layered hexagonal AlN alloyed with Zn and Ti (12.5% and 12.5% of the cation sublattice, respectively), flat layers imposed, zero external stress, random alloy modelled by one Al₃₆Zn₆Ti₆N₄₈ SQS by r2SCAN+rVV10 => mean Bader charge of Al 2.52 e, mean Bader charge of Ti 2.06 e, mean Bader charge of Zn 1.16 e, mean Bader charge of N -2.29 e
Ta(NtBu)(NEt2)3 adsorbed on bare NiSi(010), in the setting Pnma, whose b is the shortest axis, associative (non-dissociative) adsorption at 0.44 nm⁻² by r2SCAN+rVV10 (remark: not checked against measurements; the thin slab distorts; the surface is metastable, as it has a lower form) => adsorption energy (negative if bound) -2.27 eV
polar orthorhombic HfO₂ (Pca2₁), Oᵢ center, most stable configuration of each charge state by DFT-r2SCAN (remark: not checked against measurements) => lowest principal value of the elastic dipole (positive if it expands the crystal) (charge -2, Fermi level at the valence band top) 2.7 eV, middle principal value of the elastic dipole (positive if it expands the crystal) (charge -2, Fermi level at the valence band top) 9.4 eV, highest principal value of the elastic dipole (positive if it expands the crystal) (charge -2, Fermi level at the valence band top) 20.5 eV
the gas-phase dissociative ionization e⁻ + MoClBr4 → MoBr4 + Cl⁺ + 2 e⁻ by r2SCAN-D4//ωB97X-D3(BJ) (remark: not checked against measurements) => thermochemical threshold energy at 0 K 15.03 eV
SiF₂I* on Si-terminated IrSi(011) (setting with b < a < c) by optB88-vdW//rev-vdW-DF2 (remark: the same calculation in rev-vdW-DF2 missed its lab check; some starts fell apart, so it may be short-lived) => formation energy (against HF(g), SiH4(g), HI(g) and H2(g)) -4.91 eV
reaction Mo((CH3)3CNH)((CH3)3CN)(NH)* + H* → Mo((CH3)3CN)(NH)* + (CH3)3CNH2* on Mo/N-terminated β-Mo2N(001) by harmonic transition-state theory on optB88-vdW//rev-vdW-DF2 (remark: the same calculation in rev-vdW-DF2 missed its lab check on barriers; the program warned about an electronic state) => log10 of the backward rate constant in s⁻¹ (300 °C, per site at unit coverages) -0.3
In-Ga-Zn oxide (amorphous, 4:1:1 metal atomic ratio), O atom (bonded to 1 In and 2 Ga; 1.71 Å from the defect) at an O vacancy (charge +2; the missing O was bonded to 3 In and 1 Ga; nearest metals Ga at 1.6 Å, In at 2.1 Å, In at 2.5 Å, In at 2.8 Å and In at 3.3 Å) by LAK on r2SCAN geometries (remark: such values missed their lab check; a learned potential made the glass) => quadrupole coupling C_Q of ¹⁷O 5.38 MHz
the gas-phase dissociation HNEtMe → CH3NHCHCH3 + H, parent molecule: ethylmethylamine by PBE0-D3(BJ)//ωB97X-D3(BJ) (remark: not checked against measurements) => bond dissociation energy at 0 K 3.65 eV